Computed values

PBEsol ΔSCF on r²SCAN+rVV10 geometries run on RuAl(110) (clean surface), surface Ru atom (bonded to 6 Al and 4 Ru, and to F of the adsorbate; level with the adsorbate-free surface's top heavy atom; one of 2 alike) beside reacted MoF6 (split into F5Mo (on Al and Ru) and F (on Al and Ru)), coverage 1.00 per nm² (remark: its lab check passed, but had no case like this; other products may be lower) finished: binding energy offset of the ruthenium 3d5/2 photoemission peak from the substrate's own peak = -0.12 eV